| Formula | Space group | System | Functional | Remark | Result |
|---|---|---|---|---|---|
| Ru7NiV2Si6 | Fmm2 | -2.25% biaxial strain in the (001) plane | PBEsol | - | density of states N(E) averaged over approximately EF ± 0.4 eV 0.576 states/eV per atom; energy relative to the unstrained structure 18.28 meV/atom; mean in-plane stress σ∥ (positive = tensile) -10.02 GPa |
| OsBa3Sb2O6 | P-3m1 | - | rMS-RPBEl | - | density of states N(E) averaged over approximately EF ± 0.4 eV 0.378 states/eV per atom |
| LuB12 | Fm-3m | - | PBEsol | doubtful | density of states N(E) averaged over approximately EF ± 0.4 eV 0.074 states/eV per atom |
| TaMo2VS8 | P3m1 | - | r2SCAN+rVV10 | - | density of states N(E) averaged over approximately EF ± 0.4 eV 0.198 states/eV per atom; spin polarisation in the vicinity of the Fermi level -29.34 %; largest on-site spin moment 1.036 μ_B |
| ordered Ba0.5Ca0.5Si2 | P6/mmm | - | HSE06 | - | density of states N(E) averaged over approximately EF ± 0.4 eV 0.413 states/eV per atom |
| Ag2Zn2F7 | C2/m | - | TM | doubtful: the average over energy may be far from the value at the Fermi level itself, and can even change the other way | density of states N(E) averaged over approximately EF ± 0.4 eV 0.381 states/eV per atom |
| Fe6HfGe4Si2 | P6/mmm | - | HSE12s | doubtful: this method may have relaxed the cell to another structure than the given one | density of states N(E) averaged over approximately EF ± 0.4 eV 0.246 states/eV per atom; largest on-site spin moment 3.239 μ_B |
| TaTi2Mo13 | P4/mmm | - | LDA (VWN) | doubtful | density of states N(E) averaged over approximately EF ± 0.4 eV 0.604 states/eV per atom |
| PtCo2Mo | I4/mmm | at 10 GPa | TPSS | - | density of states N(E) averaged over approximately EF ± 0.4 eV 1.049 states/eV per atom; largest on-site spin moment 1.021 μ_B |
| AgNi2S4 | P2/m | - | r2SCAN | - | density of states N(E) averaged over approximately EF ± 0.4 eV 0.341 states/eV per atom |
| W2Mo2CrN5 | P3m1 | P3m1 order with 9% unlike pairs | r2SCAN | - | density of states N(E) averaged over approximately EF ± 0.4 eV 0.666 states/eV per atom |
| Ti3Si2O | C2/m | - | r2SCAN | - | density of states N(E) averaged over approximately EF ± 0.4 eV 0.585 states/eV per atom |